N-decorated O vacancy near the interface of amorphous La₂O₃ on amorphous SiO₂, depth in a-La₂O₃ = 1.8 Å, relative to interface 1; TASK (remark: one site in one model; shallow levels aren't counted; the passivant doesn't stay bonded at the defect; the defect moves or rebonds away from this site; includes a wider rearrangement of the stack; a more oxidized form may be more stable; its depth differs with its charge); stable charge with the Fermi level at the VBM of amorphous La2O3 5 e; stable charge with the Fermi level at the CBM of amorphous La2O3 -1 e
near-interfacial V_O in an amorphous La₂O₃/HfO₂ bilayer, both layers amorphous, 3-coordinated site (all Hf) in amorphous HfO₂, 3.2 Å away from interface 2; DFT (r2SCAN) (remark: one site in one model; shallow levels aren't counted; a lower structure may be missing); stable charge with the Fermi level at the VBM of amorphous La2O3 2 e; stable charge with the Fermi level at the CBM of amorphous La2O3 -2 e